Simulation summary

compound	space group	system	theory	remark	result
YbNi4As2	P42/mnm	-	MS1	-	average DOS within approximately ±0.4 eV of the Fermi level 0.739 states/eV per atom
La2Ru2GeSi	P4mm, No. 99	-	r²SCAN+SOC	-	average DOS within approximately ±0.4 eV of the Fermi level 0.663 states/eV per atom
Pd6SiSb2	P-62m, No. 189	(10-10) face, film 12.1 angstroms in thickness	r²SCAN+SOC	doubtful: it includes the strain energy of another functional's geometry	surface energy per unit area 0.8 J/m2
Pd7Au2	C2/m, No. 12	-	r²SCAN	-	bulk elastic modulus 177 GPa
Cd2Hg3S2Se3	Cm, No. 8	-	PET-MAD-S 1.6 (machine-learned potential)	-	atomic volume 28 Å³ per atom
NaSmTe2	R-3m, No. 166	-	PBEsol	-	net spin moment 1.3 μB per atom
Ni4Au2Sn7	-	(001)-oriented slab, thickness: approx. 8 Å, indexing: ordered cell, substitution: In for outermost Sn	PBEsol	-	average DOS within approximately ±0.2 eV of the Fermi level 0.628 states/eV per atom
Co3Pd2Ni3	P3m1, No. 156	Ag dopant on a Ni site (site 3 of 3), 16.7% Ag substitution	PBEsol	-	unit cell dimension a 2.594 angstrom; c 16.57 angstrom; average of the 12 shortest interatomic distances from the doping site 2.666 angstrom; relative change in mean atomic volume 3.462 %
LaIrGe2Si	I4mm, No. 107	(100) face, film 6.6 angstroms in thickness	r²SCAN+SOC	-	electron work function 4.1 eV
Pt7Pd2	P-31m, No. 162	-	HSE06	-	average DOS within approximately ±0.2 eV of the Fermi level 1.383 states/eV per atom
A15 V3Pd	-	-	r²SCAN	-	ΔH_f -0.1 eV atom⁻¹
La3RhZn3Ge2	P-62m	-	r²SCAN	-	atomic volume 22 Å³ per atom
A15 Cr3Rh	-	-	TPSS	-	average DOS within approximately ±0.4 eV of the Fermi level 1.451 states/eV per atom
sulvanite-type Cu3VTe4	-	W dopant on a vanadium site, 1 out of 4	r²SCAN	-	total spin magnetic moment of the cell 1 μB; maximum spin magnetic moment on a single atom 0.651 μB
Co5Cu2	Immm	(100) surface, 6.2 Å film	r²SCAN	-	surface energy per unit area 2.3 J/m2
ScZr8	-	(10-10)-oriented slab, film thickness ca. 7 Å, Miller–Bravais indices {11-20} in the hexagonal parent, Ti substitution at the outermost Zr positions	mBEEF	-	average DOS within approximately ±0.2 eV of the Fermi level 1.192 states/eV per atom; electron spin polarization in an energy window around E_F 32.83 %; maximum spin magnetic moment on a single atom 1.425 μB
CsRbH2Br4	I422, No. 97	-	r²SCAN50	-	atomic volume 32 Å³ per atom
Cd2Ge2PBi2As	C2, No. 5	-	PET-OMat-S (machine-learned potential)	-	modulus of rigidity (Hill average) 16.45 GPa; Young's modulus (Voigt–Reuss–Hill average) 43.60 GPa; maximum zone-centre vibrational frequency of the computational cell 300.6 1/cm; alloy formation enthalpy from the C2 parent compounds Cd2Ge2PAs3 and Cd2Ge2PBi3 31.58 meV per atom; Hill-averaged Poisson ratio 0.325; isotropic aggregate V_P 3.205 km s⁻¹
InSb5Te9	P31m, No. 157	-	rev-vdW-DF2	-	alloy formation enthalpy from the P-3m1 parent compounds Sb2Te3 and In2Te3 -4.919 meV per atom
Hf3AlCN	P-3m1	neutral Hf interstitial, 48-atom cell, from the pure elements	optB88-vdW	doubtful: it includes the strain energy of another functional's geometry	formation enthalpy 2.2 eV
SnGe7Te4	Cm, No. 8	-	r²SCAN+rVV10	-	atomic volume 29 Å³ per atom
Fe3As	Pm-3m, No. 221	(111) face, film 8.3 angstroms in thickness	r²SCAN+rVV10	doubtful	μ_orb of the most magnetic element 0.046 μB
RhAuCu4	F-43m, No. 216	neutral Rh vacancy defect, 24-atom cell, chemical potentials of the pure elements	PBEsol	-	formation enthalpy 1.1 eV
PtSi3As2	P1, No. 1	Pd dopant on a Pt site (site 2 of 2), 1 out of 6	PBEsol	-	energy of substitution 0.8 eV
Ti2MoCu	P4/mmm	-	EAM (force field)	doubtful: it relaxed to a cell whose proportions differ from the given one's by over 8%	minimum optical phonon frequency ω_min at the Γ point (imaginary modes negative) 146.6 1/cm
WN2	P6422, No. 181	(10-11) face, film 15.8 angstroms in thickness	PET-MAD-S 1.6+D3(BJ) (machine-learned potential)	-	surface energy per unit area 1.6 J/m2
Hf2CSn	R3m, No. 160	(11-20) face, film 4.9 angstroms in thickness	r²SCAN	-	mean nearest-neighbour distance 2.347 angstrom; film thickness (nucleus to nucleus) 3.234 angstrom; shortest interatomic distance d_min 2.100 angstrom
Y4Ru6SiGe9	P1, No. 1	dopants far apart	r²SCAN	doubtful: the reference from which the result counts may be unsound	defect pairing energy (negative when pairing is favourable) 0.098 eV
Ta8NiPt3	P422, No. 89	-	r²SCAN	-	bulk elastic modulus 245 GPa
RuZn3	I4/mmm, No. 139	(100) face, film 3.7 angstroms in thickness	HSE06	-	calculated band gap 0.0 eV
orthorhombic LaInO3	Pnma	Hf substituting for In, 1 in 8	r²SCAN	-	unit cell dimension a 5.972 angstrom; lattice parameter b 8.284 angstrom; c 5.754 angstrom; average of the 6 shortest interatomic distances from the doping site 2.093 angstrom; relative change in mean atomic volume 1.108 %
PtAgCuAl3	Pmm2, No. 25	Mn dopant on a Cu site, 1 out of 4	HSE06	-	average DOS within approximately ±0.4 eV of the Fermi level 0.357 states/eV per atom; electron spin polarization in an energy window around E_F -4.34 %; total spin magnetic moment of the cell 3.84 μB; maximum spin magnetic moment on a single atom 4.108 μB